Computed values

unsupported (111) nanosheet comprising 3 cationic layers of orthorhombic Pca21-HfO2, polar axis along c, 4 × (O → 2 F) per face per 45 Å² cell, face polarity as cut
functional: one-shot HSE06 on r2SCAN+rVV10 orbitals and geometries
remark: not checked against measurements; the film left that phase as it relaxed, and what it became depends on the search
surface excess energy per unit area, averaged over the top and bottom surfaces and referenced to the crystal and free HF and H2O at 0 K: -0.929 J/m²
total energy referenced to the monoclinic (P21/c) bulk crystal and isolated HF and H2O at T = 0 K: -362.3 meV per cation
total-energy change per oxygen atom of the bare film replaced by 2 F, with uptake of HF and release of H2O (exothermic if negative): -1.555 eV

unsupported (011) nanosheet comprising 8 cationic layers of orthorhombic Pca21-ZrO2, polar axis along c, 1×2 cell, F⁻ adsorption on the positive face and F-for-O substitution on the negative face, 3 of each per 76 Å² cell
functional: r2SCAN on r2SCAN+rVV10 geometries
remark: not checked against measurements; includes the effect of the field from its faces' net charge; it may have no barrier to the lower form; only metastable
surface excess energy per unit area, averaged over the top and bottom surfaces and referenced to the crystal and free HF and H2O at 0 K: 0.650 J/m²
total energy referenced to the monoclinic (P21/c) bulk crystal and isolated HF and H2O at T = 0 K: 241.9 meV per cation